TiTeSe₄ (space group C2/m), in the ZrTeSe₄ lattice | r²SCAN+D3(BJ) | computed band gap: 0.24 eV
ordered HgSe₀.₁₂₅Te₀.₈₇₅ (space group P4̄m2), in the Cd₈SeTe₇ lattice | HSE | computed band gap: 0.00 eV
strontium silver oxide (Sr₂AgO₄) (space group I4/mmm) | MS-PBEl | D(E) averaged from about 0.2 eV below to about 0.2 eV above E_F: 0.096 states/eV per atom
intermetallic ZrNi₄Sn (space group F4̄3m) | LDA | D(E) averaged from about 0.2 eV below to about 0.2 eV above E_F: 0.933 states/eV per atom